DFT results

monoclinic K2LiF3 (#15) | PBEsol+D3(BJ) | highest Γ-point phonon frequency of the simulation cell 401.2 1/cm
monoclinic SrAlSiO4F (#15) | DFT-r2SCAN | total (electronic + ionic) dielectric constant 8.8
rhombohedral GeC (germanium carbide) (#166) | WC | average volume per atom 12.3 Å³/atom
cubic ZnO (zinc monoxide) (#216), (110) biaxial strain, ε = -1.6% | DFT-PBEsol | E(ε) − E(0) 4.669 meV/atom | half-trace of the in-plane stress tensor (compression negative) -3.275 GPa
hexagonal ZrIrGe (#187) | DFT-PBEsol | average volume per atom 16.4 Å³/atom
cubic antiperovskite Ca3GeO (#221), +0.75% uniaxial strain parallel to [001] | DFT-PBEsol (remark: without LO-TO splitting) | maximum zone-center phonon frequency (no LO-TO splitting) 347 1/cm
monoclinic WV2S2Se4 (#8) | r2SCAN+D3(BJ) | heat of formation -0.85 eV/atom
cubic MgO2 (magnesium dioxide) (#205), under biaxial strain of -1.5% in the (001) plane, other dimensions fixed | DFT-r2SCAN | total (electronic + ionic) dielectric constant 6.0
trigonal CsK5Bi2 (#156) | DFT-PBEsol | average volume per atom 46.1 Å³/atom
rhombohedral GaAsTe2 (#166) | DFT-r2SCAN | reflectance at 589 nm 79.25 % | refractive index at 589 nm 2.604 | extinction coefficient at 589 nm 6.099 | refractive index at 193 nm 1.622 | extinction coefficient at 193 nm 1.403
trigonal CrCdAlF6 (#149), lattice fixed to that of CrCdInF6 | TASK | magnetic moment 0.33 μB per atom
trigonal Zn2LaAs2 (#164) | SevenNet-l3i5 (machine-learned potential) (remark: without LO-TO splitting) | maximum zone-center phonon frequency (no LO-TO splitting) 177 1/cm
orthorhombic Al4GaAs5 (#44) | DFT-r2SCAN (remark: without LO-TO splitting) | maximum zone-center phonon frequency (no LO-TO splitting) 370 1/cm
RePt2 (Cmcm) | DFT-PBEsol (remark: without LO-TO splitting) | maximum zone-center phonon frequency (no LO-TO splitting) 194 1/cm
AgCuF6 (R-3) | TASK | largest on-site spin moment 0.957 Bohr magnetons
rhombohedral FrBe2BO3F2 (#155), under biaxial strain of +2% in the (0001) plane, other dimensions fixed | DD-r2SCANH | calculated direct band gap 9.918 eV